{"formula": "a-InGaZnO4 (low density, 4.75 g/cc)", "case": "Ga atom (bonded to 4 O; 3.85 Å from the defect) at interstitial H (charge -1; as a hydroxyl; nearest metals Zn at 2.5 Å, Zn at 2.5 Å, Zn at 3.2 Å, Ga at 3.6 Å and In at 3.6 Å)", "xc": "r²SCAN", "remark": "such values missed their lab check; a learned potential made the glass; metals trap two of the electrons, and in HSE06 such forms are almost never as stable as charge +1", "gallium-71 quadrupolar coupling C_Q [MHz]": 23.5, "η (EFG)": 0.72}